DFT results

Task: estimate the r²SCAN result for a Ga atom (bonded to 4 O; 3.02 Å from the defect) at interstitial H (charge -1; as a hydroxyl; nearest metals Ga at 2.3 Å, Zn at 2.6 Å, Ga at 2.6 Å, In at 2.8 Å and Zn at 2.9 Å) in amorphous In-Ga-Zn oxide (In:Ga:Zn = 1:4:1) (remark: not checked against measurements; a learned potential made the glass; metals trap two of the electrons, and in HSE06 such forms are almost never as stable as charge +1; includes a lasting rearrangement of the glass; without the cell's charged background, about 0.2 eV higher per unit of positive charge; with the core hole its sign may differ).
Answer: Ga 1s binding energy shift in the initial-state approximation, relative to the Ga mean in the pristine film 0.00 eV and initial-state gallium 1s core-electron binding energy minus that of the same atom without the defect 0.17 eV

Q: What does r²SCAN give for a Ga atom (bonded to 4 O; 2.08 Å from the defect) at an O vacancy (charge +2; the missing O was bonded to 2 In and 2 Ga; nearest metals In at 1.8 Å, Ga at 2.1 Å, In at 2.2 Å, Ga at 2.6 Å and Ga at 3.4 Å) in amorphous In-Ga-O with In:Ga = 2:1 (remark: not checked against measurements; a learned potential made the glass; includes a lasting rearrangement of the glass; without the cell's charged background, about 0.2 eV higher per unit of positive charge; with the core hole its sign may differ)?
A: The Ga 1s binding energy shift in the initial-state approximation, relative to the Ga mean in the pristine film is 0.28 eV and the initial-state gallium 1s core-electron binding energy minus that of the same atom without the defect is 0.32 eV.

Task: estimate the r²SCAN result for a Ga atom (bonded to 4 O; 3.20 Å from the defect) at an O vacancy (charge +2; the missing O was bonded to 2 In, 1 Ga and 1 Zn; nearest metals Zn at 2.2 Å, Ga at 2.3 Å, In at 2.5 Å, In at 2.5 Å and Ga at 3.2 Å) in amorphous In-Ga-Zn-O (In:Ga:Zn = 4:1:1) (remark: not checked against measurements; a learned potential made the glass; includes a lasting rearrangement of the glass; without the cell's charged background, about 0.2 eV higher per unit of positive charge; with the core hole its sign may differ).
Answer: Ga 1s binding energy shift in the initial-state approximation, relative to the Ga mean in the pristine film -0.15 eV and initial-state gallium 1s core-electron binding energy minus that of the same atom without the defect -0.18 eV

Task: estimate the r²SCAN result for a Ga atom (bonded to 4 O; 3.57 Å from the defect) at interstitial H (charge -1; as H on metal; nearest metals Ga at 1.6 Å, Ga at 2.0 Å, Ga at 2.5 Å, Ga at 3.1 Å and Zn at 3.4 Å) in amorphous Ga-Zn oxide (Ga:Zn = 2:1) (remark: not checked against measurements; a learned potential made the glass; usually not the lowest form at this charge; without the cell's charged background, about 0.2 eV higher per unit of positive charge; with the core hole its sign may differ).
Answer: Ga 1s binding energy shift in the initial-state approximation, relative to the Ga mean in the pristine film 0.14 eV and initial-state gallium 1s core-electron binding energy minus that of the same atom without the defect -0.10 eV

Q: What does r²SCAN give for a Ga atom (neighbours O at 1.82, 1.82, 1.87 and 1.91 Å; nearest metal Ga at 2.89 Å; 2.25 Å from the defect) at interstitial H (charge +1; as a hydroxyl; nearest metals Ga at 2.2 Å, Zn at 2.4 Å, Zn at 2.6 Å, Ga at 2.9 Å and In at 2.9 Å) in amorphous In-Ga-Zn-O (In:Ga:Zn = 2:1:3) (remark: not checked against measurements; a learned potential made the glass; without the cell's charged background, about 0.2 eV higher per unit of positive charge; with the core hole its sign may differ)?
A: The Ga 1s binding energy shift in the initial-state approximation, relative to the Ga mean in the pristine film is 0.31 eV and the initial-state gallium 1s core-electron binding energy minus that of the same atom without the defect is 0.44 eV.

Task: estimate the r²SCAN result for a Ga atom (bonded to 4 O; 3.00 Å from the defect) at interstitial H (charge +1; as a hydroxyl; nearest metals Zn at 2.4 Å, Zn at 2.4 Å, In at 2.7 Å, In at 2.9 Å and Ga at 3.0 Å) in amorphous In-Ga-Zn-O (In:Ga:Zn = 3:1:1) (remark: not checked against measurements; a learned potential made the glass; without the cell's charged background, about 0.2 eV higher per unit of positive charge; with the core hole its sign may differ).
Answer: Ga 1s binding energy shift in the initial-state approximation, relative to the Ga mean in the pristine film 0.37 eV and initial-state gallium 1s core-electron binding energy minus that of the same atom without the defect 0.01 eV

Q: What does r²SCAN give for a Ga atom (bonded to 5 O; 3.53 Å from the defect) at an O vacancy holding one H (charge -1; as H on metal; the missing O was bonded to 1 In, 1 Ga and 2 Zn; nearest metals Zn at 1.5 Å, Ga at 1.7 Å, Zn at 2.0 Å, In at 2.6 Å and Ga at 3.5 Å) in amorphous In-Ga-Zn oxide (In:Ga:Zn = 1:3:6) (remark: not checked against measurements; a learned potential made the glass; metals trap two of the electrons, and in HSE06 such forms are almost never as stable as charge +1; without the cell's charged background, about 0.2 eV higher per unit of positive charge; with the core hole its sign may differ)?
A: The Ga 1s binding energy shift in the initial-state approximation, relative to the Ga mean in the pristine film is 0.20 eV and the initial-state gallium 1s core-electron binding energy minus that of the same atom without the defect is -0.31 eV.

Q: What does r²SCAN give for a Ga atom (neighbours O at 1.85, 1.85, 1.85 and 1.87 Å; nearest metal Ga at 2.94 Å; 2.57 Å from the defect) at an O vacancy (charge +2; the missing O was bonded to 3 Ga; nearest metals Ga at 2.2 Å, Ga at 2.6 Å, Ga at 2.6 Å, Ga at 3.1 Å and Ga at 3.2 Å) in amorphous In-Ga oxide (In:Ga = 1:2) (remark: not checked against measurements; a learned potential made the glass; includes a lasting rearrangement of the glass; without the cell's charged background, about 0.2 eV higher per unit of positive charge; with the core hole its sign may differ)?
A: The Ga 1s binding energy shift in the initial-state approximation, relative to the Ga mean in the pristine film is 0.51 eV and the initial-state gallium 1s core-electron binding energy minus that of the same atom without the defect is 0.45 eV.

Q: What does r²SCAN give for a Ga atom (bonded to 4 O; 3.93 Å from the defect) at an O vacancy with one H 3.4 Å away (charge -1; as H on metal; the missing O was bonded to 3 In and 1 Ga; the metals nearest to the vacant site are In at 1.5 Å, In at 2.0 Å, Ga at 2.2 Å, In at 3.3 Å and Ga at 3.6 Å) in amorphous In-Ga oxide (In:Ga = 1:1) (remark: not checked against measurements; a learned potential made the glass; metals trap two of the electrons, and in HSE06 such forms are almost never as stable as charge +1; without the cell's charged background, about 0.2 eV higher per unit of positive charge; with the core hole its sign may differ)?
A: The Ga 1s binding energy shift in the initial-state approximation, relative to the Ga mean in the pristine film is -0.17 eV and the initial-state gallium 1s core-electron binding energy minus that of the same atom without the defect is -0.17 eV.

Task: estimate the r²SCAN result for a Ga atom (with a share of the trapped electrons; neighbours O at 1.86, 1.89 and 1.96 Å; nearest metal Ga at 2.49 Å; 1.52 Å from the defect) at an O vacancy (charge 0; the missing O was bonded to 3 Ga; nearest metals Ga at 1.5 Å, Ga at 1.7 Å, Ga at 2.4 Å, Ga at 3.1 Å and Ga at 3.4 Å) in amorphous Ga-Zn oxide (Ga:Zn = 5:1) (remark: not checked against measurements; a learned potential made the glass; with the core hole its sign may differ).
Answer: Ga 1s binding energy shift in the initial-state approximation, relative to the Ga mean in the pristine film 0.06 eV and initial-state gallium 1s core-electron binding energy minus that of the same atom without the defect -0.07 eV

Task: estimate the r²SCAN result for a Ga atom (bonded to 4 O; 3.19 Å from the defect) at an O vacancy holding one H (charge +1; as H on metal; the missing O was bonded to 1 In, 1 Ga and 1 Zn; nearest metals Ga at 1.8 Å, Zn at 2.3 Å, In at 2.6 Å, Ga at 3.2 Å and Zn at 3.3 Å) in amorphous In-Ga-Zn-O (In:Ga:Zn = 1:2:1) (remark: not checked against measurements; a learned potential made the glass; without the cell's charged background, about 0.2 eV higher per unit of positive charge; with the core hole its sign may differ).
Answer: Ga 1s binding energy shift in the initial-state approximation, relative to the Ga mean in the pristine film 0.49 eV and initial-state gallium 1s core-electron binding energy minus that of the same atom without the defect 0.07 eV

Q: What does r²SCAN give for a Ga atom (bonded to 4 O; 3.69 Å from the defect) at an O vacancy holding one H (charge -1; as H on metal; the missing O was bonded to 1 In, 2 Ga and 1 Zn; nearest metals Zn at 1.6 Å, Ga at 2.0 Å, Ga at 2.1 Å, In at 2.5 Å and Ga at 2.9 Å) in amorphous In-Ga-Zn oxide (In:Ga:Zn = 2:3:1) (remark: not checked against measurements; a learned potential made the glass; it may ionize in a larger cell; metals trap two of the electrons, and in HSE06 such forms are almost never as stable as charge +1; without the cell's charged background, about 0.2 eV higher per unit of positive charge; with the core hole its sign may differ)?
A: The Ga 1s binding energy shift in the initial-state approximation, relative to the Ga mean in the pristine film is -0.22 eV and the initial-state gallium 1s core-electron binding energy minus that of the same atom without the defect is 0.07 eV.

Task: estimate the r²SCAN result for a Ga atom (bonded to 4 O; 3.78 Å from the defect) at an O vacancy holding one H (charge +1; as H on metal; the missing O was bonded to 3 Ga; nearest metals Ga at 1.8 Å, Ga at 1.9 Å, Ga at 2.5 Å, Zn at 3.4 Å and Zn at 3.6 Å) in amorphous Ga-Zn oxide (Ga:Zn = 1:2) (remark: not checked against measurements; a learned potential made the glass; includes a lasting rearrangement of the glass; without the cell's charged background, about 0.2 eV higher per unit of positive charge; with the core hole its sign may differ).
Answer: Ga 1s binding energy shift in the initial-state approximation, relative to the Ga mean in the pristine film 0.21 eV and initial-state gallium 1s core-electron binding energy minus that of the same atom without the defect 0.25 eV

Q: What does r²SCAN give for a Ga atom (with a share of the trapped electrons; neighbours O at 1.86, 1.88 and 1.92 Å; nearest metal Ga at 2.59 Å; 1.59 Å from the defect) at an O vacancy (charge 0; the missing O was bonded to 3 Ga; nearest metals Ga at 1.4 Å, Ga at 1.6 Å, Ga at 2.8 Å, Ga at 3.2 Å and Ga at 3.4 Å) in amorphous In-Ga-O with In:Ga = 1:5 (remark: not checked against measurements; a learned potential made the glass; with the core hole its sign may differ)?
A: The Ga 1s binding energy shift in the initial-state approximation, relative to the Ga mean in the pristine film is -0.07 eV and the initial-state gallium 1s core-electron binding energy minus that of the same atom without the defect is -0.05 eV.

Q: What does r²SCAN give for a Ga atom (bonded to 4 O; 2.90 Å from the defect) at an O vacancy with one H 3.7 Å away (charge -1; as H on metal; the missing O was bonded to 2 Ga and 1 Zn; the metals nearest to the vacant site are Zn at 1.4 Å, In at 1.9 Å, Zn at 2.3 Å, Ga at 3.0 Å and Zn at 3.3 Å) in amorphous In-Ga-Zn-O (In:Ga:Zn = 1:1:2) (remark: not checked against measurements; a learned potential made the glass; metals trap two of the electrons, and in HSE06 such forms are almost never as stable as charge +1; without the cell's charged background, about 0.2 eV higher per unit of positive charge; with the core hole its sign may differ)?
A: The Ga 1s binding energy shift in the initial-state approximation, relative to the Ga mean in the pristine film is 0.16 eV and the initial-state gallium 1s core-electron binding energy minus that of the same atom without the defect is -0.04 eV.